Calculated properties

Compound, System, Theory, Remark, Result
amorphous InGaZnO4 (cooled at 270 K/ps), "Zn atom (bonded to 4 O and 1 H; to 4 O without the defect; 1.79 Å from the defect) at interstitial H (charge -1; as H on metal; nearest metals Zn at 1.6 Å, Zn at 1.8 Å, In at 2.7 Å, Zn at 3.2 Å and Zn at 3.6 Å)", r2SCAN meta-GGA, "not checked against measurements; a learned potential made the glass; the structure isn't a minimum in HSE06; usually not the lowest form at this charge; without the cell's charged background, about 0.2 eV higher per unit of positive charge; with the core hole its sign may differ", "initial-state contribution to the Zn 1s binding energy shift from the average over Zn atoms in the defect-free film 0.09 eV; ΔEB(Zn 1s, initial state) with respect to the same site in the defect-free cell -0.01 eV"
gaseous Mo(EtCp), name: (ethylcyclopentadienyl)molybdenum, ωB97M-V//ωB97X-D3(BJ), not checked against measurements, adiabatic ionisation energy to the rearranged cation 5.49 eV; vertical electron affinity (VEA) 0.76 eV; adiabatic electron affinity (EA_a) 0.96 eV; E(neutral) − E(anion) at the anion's equilibrium geometry 0.99 eV
bare Rh(111) surface, "Cl atom (bonded to Mo, and to Rh of the surface) of intact adsorbed MoO2Cl2, coverage 1.01 per nm²", r2SCAN+rVV10, "at best metastable, as a reacted form is lower", interatomic distance between bonded Cl and Mo atoms 2.49 angstrom; Cl–Rh(surf) bond length 2.37 angstrom; height h above the top non-H atom of the adsorbate-free slab 2.3 angstrom
gaseous AlCl(NMe2)⁺, cation of: chloro(dimethylamido)aluminium, ωB97M-V//ωB97X-D3(BJ), -, 2S+1 (ground state) 1
"Si(110), with one H on each top Si atom", "SiHCl3 adsorbed, 1.25 nm² cell", r2SCAN+rVV10, not checked against measurements, E_ads of the molecule (negative = bound) -0.29 eV
amorphous In-Ga-Zn-O (In:Ga:Zn = 2:2:1), "O atom (bonded to 1 In, 1 Ga and 1 Zn; to 1 In, 2 Ga and 1 Zn without the defect; 4.00 Å from the defect) at interstitial H (charge -1; as a hydroxyl; nearest metals Ga at 2.4 Å, In at 2.6 Å, In at 2.7 Å, In at 3.2 Å and In at 3.2 Å)", r2SCAN meta-GGA, "such values missed their lab check; a learned potential made the glass; metals trap two of the electrons, and in HSE06 such forms are almost never as stable as charge +1; includes a lasting rearrangement of the glass", C_Q (e²qQ/h) of ¹⁷O -4.20 MHz; electric field gradient asymmetry parameter 0.77
clean NiAl(110) slab, "surface Al atom (bonded to 6 Ni and 4 Al, and to In of the adsorbate; 0.1 Å below the adsorbate-free surface's top heavy atom; one of 2 alike) beside reacted InMe3 (split into C2H6In (on Al and Ni) and CH3 (on Al and Ni)), coverage 1.08 per nm²", PBEsol ΔSCF on r2SCAN+rVV10 geometries, "its lab check passed, but had no case like this; other products may be lower", Al 2p3/2 BE shift from the substrate signal 0.03 eV
overall reaction RuO4(g) + 4 CH3CH(CH3)OH(g) → Ru(s) + 4 CH3C(CH3)O(g) + 4 H2O(g), -, optB88-vdW//rev-vdW-DF2, "this method missed its lab check, putting depositions too far uphill", "reaction energy from total electronic energies -3.33 eV; free energy change of the reaction at 200 °C, 1 bar of each gas -6.13 eV; free energy change of the reaction at 300 °C, 1 bar of each gas -6.66 eV; free energy change of the reaction at 400 °C, 1 bar of each gas -7.20 eV"